1. hydroxylated m-ZrO2(-111) with 4.5 × 10¹⁴ bridging OH/cm², reaction O-H* + HfCl4 → O-HfCl3* + HCl at a full inhibitor layer of trimethoxy(propyl)silane (bound by Si(nPr)(OMe)3 + H* → SiC5H13O2* + CH4O; 2.3 per nm²), 1.33 nm² periodic slab, gas held at 10 Pa: transition-state theory on optB88-vdW//r2SCAN+rVV10 (remark: not checked against measurements; other bonds change too; with estimated vibrations) Arrhenius activation energy of the reaction from the adsorbed state (250 °C) 1.05 eV, log10 of the rate constant of the reaction from the adsorbed state in s⁻¹ (250 °C) 1.2, log10 of the reverse rate constant in s⁻¹ (250 °C) 11.6, log10 of the reaction probability per collision (250 °C) -12.0
2. amorphous SiO2 with 4.1 OH/nm², reaction O-[C5H13O2Si]* + RuCp2 → O-Ru(C5H5)* + [C5H13O2Si]C5H5 (RuCp2 = bis(cyclopentadienyl)ruthenium) at a full inhibitor layer of trimethoxy(propyl)silane (bound by Si(nPr)(OMe)3 + H* → SiC5H13O2* + CH4O; 2.8 per nm²), 1.45 nm² periodic slab, gas held at 10 Pa: transition-state theory on optB88-vdW//r2SCAN+rVV10 (remark: not checked against measurements; from a constrained structure, not a true saddle; one patch of a glass that a learned potential made; the slab has a lower form; with estimated vibrations) Arrhenius activation energy of the reaction from the adsorbed state (250 °C) 5.16 eV, log10 of the rate constant of the reaction from the adsorbed state in s⁻¹ (250 °C) -38.2, log10 of the reaction probability per collision (250 °C) -48.9
3. amorphous Al2O3 with 7.2 OH/nm², reaction [C8H17S]* + Mo(CO)6 → [C8H17S]Mo(CO)5* + CO at a full inhibitor layer of 1-octanethiol (bound by OctSH + OH* → C8H17S* + H2O; 4.5 per nm²), less one molecule per cell,, 1.11 nm² periodic slab, gas held at 10 Pa: transition-state theory on HSE06-D3(BJ)//r2SCAN+rVV10 (remark: not checked against measurements; an unconfirmed saddle; one patch of a glass that a learned potential made; the slab has a lower form; with estimated vibrations) Arrhenius activation energy of the reaction from the adsorbed state (250 °C) 2.74 eV, log10 of the rate constant of the reaction from the adsorbed state in s⁻¹ (250 °C) -14.2, log10 of the reverse rate constant in s⁻¹ (250 °C) -1.8, log10 of the reaction probability per collision (250 °C) -26.8
4. bare TiN(100), reaction MoO2Cl2 → MoO2Cl* + Cl* at a full inhibitor layer of thiophene (bound by thiophene → C4H3S* + ½ H2; 3.9 per nm²), less one molecule per cell,, 1.78 nm² cell, gas at 10 Pa: transition-state theory on rev-vdW-DF2//r2SCAN+rVV10 (remark: not checked against measurements; its electronic state is in doubt; the inhibitors move aside, over an unknown barrier; with estimated vibrations) Arrhenius activation energy of the reaction from the adsorbed state (400 °C) 0.83 eV, log10 of the rate constant of the reaction from the adsorbed state in s⁻¹ (400 °C) 7.0, log10 of the reverse rate constant in s⁻¹ (400 °C) 9.3, log10 of the forward rate per site in s⁻¹, ignoring the reverse reaction (400 °C) 4.2
5. clean (110) facet of W, reaction MoOCl4 → MoOCl3* + Cl* at a full inhibitor layer of butanethiol (bound by BuSH → C4H9* + S* + ½ H2; 2.7 per nm²), 1.48 nm² periodic slab, gas held at 10 Pa: transition-state theory on rev-vdW-DF2//r2SCAN+rVV10 (remark: not checked against measurements; an unconfirmed saddle; the inhibitors move aside, over an unknown barrier; with estimated vibrations) Arrhenius activation energy of the reaction from the adsorbed state (400 °C) 0.43 eV, log10 of the rate constant of the reaction from the adsorbed state in s⁻¹ (400 °C) 10.0, log10 of the reverse rate constant in s⁻¹ (400 °C) 3.8, log10 of the reaction probability per collision (400 °C) 0.0
6. amorphous Si3N4 with 4.3 NH2 and 4.3 NH per 100 Å² of surface, reaction [C5H9O2]* + Mo(CO)6 → [C5H9O2]Mo(CO)5* + CO at a full inhibitor layer of pivalic acid (bound by tBuCOOH + NH2* → C5H9O2* + NH3; 3.4 per nm²), less one molecule per cell,, 1.16 nm² periodic slab, gas held at 10 Pa: transition-state theory on HSE06-D3(BJ)//r2SCAN+rVV10 (remark: not checked against measurements; its edge-sharing tetrahedra may be unusually reactive; one patch of a glass that a learned potential made; the slab has a lower form; with estimated vibrations) Arrhenius activation energy of the reaction from the adsorbed state (250 °C) 1.41 eV, log10 of the rate constant of the reaction from the adsorbed state in s⁻¹ (250 °C) -1.0, log10 of the reverse rate constant in s⁻¹ (250 °C) 8.4, log10 of the reaction probability per collision (250 °C) -12.2
7. clean (111) facet of Pt, reaction MoCl5 → MoCl4* + Cl* at a full inhibitor layer of bis(dimethylamino)dimethylsilane (bound by SiMe2(NMe2)2 → SiC6H17N2* + ½ H2; 1.2 per nm²), less one molecule per cell,, 1.67 nm² periodic slab, gas held at 10 Pa: transition-state theory on optB88-vdW//r2SCAN+rVV10 (remark: not checked against measurements; its electronic state is in doubt; with estimated vibrations) Arrhenius activation energy of the reaction from the adsorbed state (400 °C) 0.25 eV, log10 of the rate constant of the reaction from the adsorbed state in s⁻¹ (400 °C) 11.3, log10 of the forward rate per site in s⁻¹, ignoring the reverse reaction (400 °C) 4.1
8. amorphous HfO2 with 6.7 OH/nm², reaction Hf(NMe2)4 → HfC8H24N4(H)* (in which the surface's O-H bond parts, with what it took from the surface in brackets; Hf(NMe2)4 = tetrakis(dimethylamido)hafnium) at a full inhibitor layer of hexamethyldisilazane (bound by SiMe3(NHSiMe3) + H* → SiC3H9* + SiC3H11N; 2.5 per nm²), 1.19 nm² periodic slab, gas held at 10 Pa: transition-state theory on r2SCAN+rVV10 (remark: not checked against measurements; one patch of a glass that a learned potential made; with estimated vibrations) Arrhenius activation energy of the reaction from the adsorbed state (250 °C) 0.28 eV, log10 of the prefactor of the reaction from the adsorbed state in s⁻¹ (250 °C) 10.8, log10 of the rate constant of the reaction from the adsorbed state in s⁻¹ (250 °C) 8.1, log10 of the forward rate per site in s⁻¹, ignoring the reverse reaction (250 °C) -2.3
9. clean (111) facet of Cu, reaction SiH3(NSi2H6) → SiH2(NSi2H6)* + H*, 0.88 nm² periodic slab, gas held at 10 Pa: transition-state theory on rev-vdW-DF2//r2SCAN+rVV10 (remark: this method missed its lab check on sticking probabilities) Arrhenius activation energy of the reaction from the adsorbed state (250 °C) 0.02 eV, log10 of the rate constant of the reaction from the adsorbed state in s⁻¹ (250 °C) 12.8, log10 of the reverse rate constant in s⁻¹ (250 °C) 8.1, log10 of the reaction probability per collision (250 °C) -0.4
10. amorphous TiO2 with 4.1 OH/nm², reaction O-H* + butanal → O-(butanal·H)*, 1.46 nm² periodic slab, gas held at 10 Pa: transition-state theory on r2SCAN+rVV10 (remark: this method missed its lab check on sticking probabilities; one patch of a glass that a learned potential made) Arrhenius activation energy of the reaction from the adsorbed state (250 °C) 0.54 eV, log10 of the prefactor of the reaction from the adsorbed state in s⁻¹ (250 °C) 12.0, log10 of the rate constant of the reaction from the adsorbed state in s⁻¹ (250 °C) 6.7, log10 of the reverse rate constant in s⁻¹ (250 °C) 10.3, log10 of the forward rate per site in s⁻¹, ignoring the reverse reaction (250 °C) 3.9
11. clean (0001) facet of Ru, reaction [C2H5S]* + HfCl4 → Cl* + [C2H5S]HfCl3 at a full inhibitor layer of diethyl sulfide (bound by Et2S → C2H5S* + C2H5*; 2.5 per nm²), 1.57 nm² periodic slab, gas held at 10 Pa: transition-state theory on rev-vdW-DF2//r2SCAN+rVV10 (remark: not checked against measurements; from a constrained structure, not a true saddle; the products lie above the transition state; with estimated vibrations) Arrhenius activation energy of the reaction from the adsorbed state (250 °C) 1.98 eV, log10 of the rate constant of the reaction from the adsorbed state in s⁻¹ (250 °C) -6.0, log10 of the reaction probability per collision (250 °C) -10.7